Simulation summary

- CdHg4Zn3Se8 (#156), using the CdHg4Zn3S8 cell parameters: r2SCAN mean distance to the nearest neighbour 2.449 Å, mean distance from the Se site to its 4 nearest neighbours 2.484 Å